DFT results

## CaMg2P2O8 (space group R-3)
SevenNet-0 (machine-learned potential) results
bulk modulus: 66 GPa

## IrNiCu2Al4 (space group Pmmm)
GGA-PBEsol results
bulk modulus: 165 GPa

## Hf2TiInC (space group P4/mmm)
PET-OMat-S (machine-learned potential) results
bulk modulus: 142 GPa

## CrMo2Pd6Zn3 (space group Cmmm)
GGA-PBEsol results
remark: not the ground state
bulk modulus: 184 GPa

## VNi2Zn (space group P4/mmm)
HSE results
bulk modulus: 188 GPa

## RhCoP (space group P4/nmm)
GGA-PBEsol results
bulk modulus: 261 GPa

## HfTiVSi6 (space group Cm)
GGA-PBEsol results
bulk modulus: 153 GPa

## NbNiGe (space group I4/mmm)
GGA-PBEsol results
bulk modulus: 204 GPa

## Ta2Ru2CN3 (space group Pmm2)
GGA-PBEsol results
bulk modulus: 338 GPa

## SrCuSn2Si (space group I4mm)
HSE results
bulk modulus: 61 GPa

## CdIn2GeSb2As2 (space group Fmm2)
SG4 results
bulk modulus: 51 GPa

## KLaO2 (space group P63/mmc)
HSE results
bulk modulus: 70 GPa

## HfNbSi2C4 (space group P3m1)
HSE results
bulk modulus: 194 GPa

## SrYZn2Ga2 (space group P-3m1)
r²SCAN results
bulk modulus: 57 GPa

## TaV2N3 (space group R32)
PET-OMAD-S (machine-learned potential) results
bulk modulus: 311 GPa

## In2GaNSb2 (space group P3m1)
MACE-MPA-0 (machine-learned potential) results
bulk modulus: 53 GPa